Calculated properties

With PBEsol on HSE06 geometries, we obtain for the Ge–vacancy complex (Ge_Al–v_N) in wurtzite AlN [No. 186] (charge -1, spin 1/2, about Cs symmetry, nucleus: Al with 3 N at 1.94 to 1.98 Å, with the most spin) (remark: this charge is never the stable one; the isotropic part lacks core polarization) a ²⁷Al isotropic hyperfine coupling constant of 23.2 MHz and a ²⁷Al anisotropic hyperfine constant b (A∥ = a + 2b) of 8.55 MHz. With DD-PBE0 on HSE06 geometries, we obtain for C on Al's site next to Ca on Al's site in alpha-Al2O3 [R-3c] (charge +1, spin 1/2, about C1 symmetry, nucleus: Al with 6 O at 1.83 to 1.97 Å, 1.83 Å from the atom with the most spin) (remark: a lower, rearranged state exists; the isotropic part lacks core polarization) a ²⁷Al isotropic hyperfine coupling constant of -28.2 MHz and a ²⁷Al anisotropic hyperfine constant b (A∥ = a + 2b) of 1.00 MHz.